r2SCAN on r2SCAN+rVV10 geometries run on hydroxylated wurtzite ZnO(0001) surface with 5.6 OH per nm² in bridge sites, C atom (in C6H18HfN3; bonded to 3 H and N; one of 6 alike) of the adsorbed product of the step O-H* + Hf(NMe2)4 → O-Hf(NMe2)3* + HNMe2, at a coverage of 0.92/nm² (remark: the slab has an unscreened polarization field; the product may have lower forms) finished: initial-state Bader charge of C (no core hole) = 0.44 e, initial-state ΔBE(C 1s) range across like atoms (max − min) = 0.47 eV
r2SCAN+rVV10 run on perovskite CaTiO3:In,Nb (1 In_Ti + 1 Nb_Ti per 8 f.u.), minimum-energy configuration among those examined, symmetry P1, at zero applied stress (remark: not checked against measurements) finished: effective coordination number (ECoN) of Ti = 5.8, maximum deviation of titanium from its ideal crystallographic position = 0.12 Å, average Nb–ligand bond length = 1.974 Å, d_min of Nb bonds = 1.928 Å, effective coordination number (ECoN) of Nb = 5.9, maximum deviation of niobium from its ideal crystallographic position = 0.03 Å
r²SCAN run on Ga2O3 with an amorphous structure, O atom (bonded to 3 Ga; 2.38 Å from the defect) at an O vacancy holding one H (charge -1; as H on metal; the missing O was bonded to 3 Ga; nearest metals Ga at 1.5 Å, Ga at 1.7 Å, Ga at 2.0 Å, Ga at 3.1 Å and Ga at 3.3 Å) (remark: not checked against measurements; a learned potential made the glass; metals trap two of the electrons; without the cell's charged background, about 0.2 eV higher per unit of positive charge; with the core hole its sign may differ) finished: initial-state ΔBE(O 1s) vs. the O mean in the defect-free film = -0.28 eV, O 1s binding energy shift in the initial-state approximation, relative to the same atom without the defect = -0.30 eV
RPBE on r2SCAN+rVV10 geometries run on a shorted capacitor of tetragonal (P4mm) BaTiO3 (001) between Pt(001) electrodes, 17 cation planes thick, ending in TiO2, fcc Pt strained to fit the film, abrupt single-domain model, with Sn in place of all the outermost cations at its top interface, polarized toward the top interface, reached by spontaneous reversal from the opposite polarity (remark: not checked against measurements) finished: out-of-plane E-field in the film (negative if depolarizing) = 2.9 MV/cm